DFT results

r2SCAN+U gives Ni2SiO4 (space group Imma) a calculated bandgap of 3.66 eV. r2SCAN gives Mn$_{2}$Pd (space group Immm) a D$_{calc}$ of 8.12 g/cm3, a formation energy ΔE$_{cp}$ relative to the most competing phases of 11 meV atom⁻¹, an atomisation energy per atom of 3.87 eV per atom and a N(E$_{F}$) of 0.59 per eV per atom. r2SCAN predicts that the (100) surface of Mo2N (space group Fd-3m) has a work function φ of 3.89 eV. Experiment gives Mo2N (phase not stated) a work function of 5.33 eV. r2SCAN gives Ra$_{3}$Fe$_{2}$ZrTi$_{2}$Ge$_{2}$N$_{6}$ (space group P4/nmm) a ΔE$_{f}$ of -1.02 eV per atom. HSEsol predicts that Rb$_{3}$Hg$_{2}$Cl$_{7}$ (space group I4/mmm) has a ΔE$_{f}$ of -1.43 eV per atom. r2SCAN predicts that Ba3YInSb4 (space group P212121) has a magnetization M of 0.00 μB per atom. r2SCAN gives BaAl$_{2}$ZrO$_{6}$ (space group C2/c) a calculated bandgap of 5.54 eV. r2SCAN gives Ca2TaTe4 (space group Immm) a magnetization M of 0.00 μB per atom. r2SCAN gives Sn4Si (space group P3) a formation energy ΔE$_{cp}$ relative to the most competing phases of 67 meV atom⁻¹ and a N(E$_{F}$) of 0.07 per eV per atom. r2SCAN+rVV10 predicts that Ga$_{3}$Br$_{5}$ (space group Cc) has a magnetization M of 0.00 μB per atom. r2SCAN+U+rVV10 predicts that NiSn$_{2}$O$_{5}$ (space group Cc) has a ΔE$_{f}$ of -1.72 eV per atom. HSEsol gives RbScCl3 (space group P63/mmc) a calculated minimum direct band gap of 1.57 eV, a D$_{calc}$ of 2.93 g/cm3 and a formation energy ΔE$_{cp}$ relative to the most competing phases of 18 meV atom⁻¹. HSE06 predicts that AlBO3 (space group C2/c) has a calculated bandgap of 8.58 eV. the relaxation of a second structure type (r2SCAN) gives NaCaSb (space group Pnma) a change in DFT band gap on transformation to the ZrBeSi-type structure of -1.1 eV and a ΔV/V for the transformation to the ZrBeSi structure type of -2.7 %. r2SCAN+rVV10 gives Cs$_{5}$InTe$_{4}$ (space group P$\bar{4}$2m) a mean atomic volume of 53.8 Å³ per atom. r2SCAN predicts that La$_{3}$Y$_{2}$Si$_{5}$ (space group Cmcm) has a mean atomic volume of 24.3 Å³ per atom. r2SCAN predicts that a (110) slab of Ge$_{2}$SiO$_{6}$ (space group P4$_{2}$/mnm) has a surface energy γ of 1.20 J/m². r2SCAN predicts that SrTiInSi2 (space group P4/mbm) has a D$_{calc}$ of 4.95 g/cm3, a formation energy ΔE$_{cp}$ relative to the most competing phases of 271 meV atom⁻¹, an atomisation energy per atom of 4.00 eV per atom and a N(E$_{F}$) of 0.46 per eV per atom. r2SCAN+rVV10 gives MnSc2Se4 (space group Fd-3m) a ΔE$_{f}$ of -1.67 eV per atom. r2SCAN+rVV10 predicts that SiB4 (space group Cmc21) has a magnetization M of 0.00 μB per atom. r2SCAN predicts that Sr$_{5}$Sn$_{2}$Ge (space group I4/m) has a mean atomic volume of 35.5 Å³ per atom. r2SCAN gives BaHfTe2 (space group Pmmn) a D$_{calc}$ of 6.67 g/cm3, a formation energy ΔE$_{cp}$ relative to the most competing phases of 74 meV atom⁻¹, an atomisation energy per atom of 4.63 eV per atom and a N(E$_{F}$) of 0.23 per eV per atom. HSE06+D3 gives arsenolite (tetraarsenic hexoxide) (space group Fd$\bar{3}$m) a magnetization M of 0.00 μB per atom. r2SCAN+U gives LiV$_{2}$O$_{2}$F$_{2}$ (space group I4$_{1}$md) a maximum altermagnetic spin splitting of 0.15 eV, an average altermagnetic spin splitting of 0.024 eV and an energy gain of the most stable altermagnetic configuration over the lowest non-altermagnetic one of 1.4 meV per magnetic atom. r2SCAN predicts that iron dioxide (FeO$_{2}$) (space group P4$_{2}$/mnm) has a maximum local magnetic moment of 1.50 μB and a magnetization of 0.89 T. r2SCAN+rVV10 gives a (0001) slab of Cu$_{2}$ReCl$_{6}$ (space group P$\bar{3}$) an ionisation energy of 5.96 eV. PBEsol gives rock salt thorium monocarbide (space group Fm$\bar{3}$m) a ΔE$_{f}$ of -0.26 eV per atom. When it is measured, the formation enthalpy is -123.8 kJ/mol (face-centred cubic, 298 K). r2SCAN+rVV10 gives Ag$_{2}$PtMoTe$_{6}$ (space group P$\bar{6}$) a ΔE$_{f}$ of -0.18 eV per atom. PBEsol gives a (321) slab of ReTc$_{3}$ (space group Pm$\bar{3}$n) a work function φ of 4.56 eV. r2SCAN gives ScAlTiO$_{5}$ (space group Pbca) a D$_{calc}$ of 3.68 g/cm3, a formation energy ΔE$_{cp}$ relative to the most competing phases of 26 meV atom⁻¹ and an atomisation energy per atom of 6.78 eV per atom. r2SCAN gives SrSb$_{2}$Te$_{4}$ (space group P2$_{1}$/m) a D$_{calc}$ of 5.30 g/cm3, a formation energy ΔE$_{cp}$ relative to the most competing phases of 29 meV atom⁻¹ and an atomisation energy per atom of 2.93 eV per atom. r2SCAN+rVV10 gives CoIr2S5 (space group P-1) a magnetization M of 0.12 μB per atom.